DFT results

Compound & Case & Method & Binding energy Eb of the rhodium 3d5/2 level with respect to the Fermi energy after calibration to one experimental line [eV] & Rh 3d5/2 core-level shift with respect to the substrate line [eV] \\
\hline
clean (111) surface of rhodium & surface Rh atom (bonded to 9 Rh, and to 2 C of the adsorbate; 0.1 Å above the adsorbate-free surface's top heavy atom) beside intact adsorbed C2H2, coverage = 1.01/nm2 & PBEsol ΔSCF on r2SCAN+rVV10 geometries & 307.17 & -0.05 \\